First-principles data

Ga7CuCa2 (space group P4mm) / r2SCAN / width of hyperbolic range: 0.18 eV / mean interband ε2 from 800 to 2500 nm: 24
Ga4AuAg3Ba2 (space group P-4m2) / r2SCAN / width of hyperbolic range: 0.00 eV / mean interband ε2 from 800 to 2500 nm: 38